First-principles data

| Compound | Functional | E − E_start [eV] |
|---|---|---|
| Si: the Si(001) surface with 1 Br, 1 Cl and 2 H added, structure fd0c02 | PBEsol | -1.57 |
| HfO2: polar orthorhombic HfO2 with 1 Al, 1 La and 1 O added, and 2 Hf removed, in charge state −2, structure 43d53b | PBEsol | -1.16 |
| GaN: GaN with 1 Mg and 1 Zn added, and 2 Ga and 1 N removed, structure 5984bf | PBEsol | -0.96 |
| SiO2: α-quartz with 2 H added, structure f2bf0c | PBEsol | -0.89 |